DFT results

NbWO4 (I-4m2), +0.8% biaxial strain in the (001) plane by r2SCAN => ε⊥ (normal to the (001) plane) -0.191 %